Simulation summary

formula, space group, system, theory, volume [Å³/atom]
cubic Nb-Cr-Mn compound Nb2CrMn, #225, +1% uniaxial strain along [001], SCAN+rVV10, 14.3